rev-vdW-DF2 on r2SCAN+rVV10 geometries predicts that one He atom in ZrSiO₄ (amorphous) (in the ring of 3 Zr, 4 Si and 7 O forming one cell's limiting constriction, whose centre lies 1.59 Å from the nearest atom of the undistorted network, shortest contact 2.08 Å for He···O) (remark: the same calculation in r2SCAN+rVV10 missed its lab check on average over such films; a learned potential made the glass) has a gas permeation barrier, taken as the maximum insertion energy along the easiest path through the glass with respect to the free gas of 0.98 eV and a migration energy E_m (deepest site to the peak of the lowest-barrier path across the glass) of 1.03 eV.